First-principles data

MgCa3O4 (space group Pm-3m) | MACE-MPA-0 (machine-learned potential) (remark: doubtful: the cell and its end members may not have kept one structure) | ΔH_mix relative to CaO (Fm-3m) and MgO (Fm-3m): 94.75 meV/atom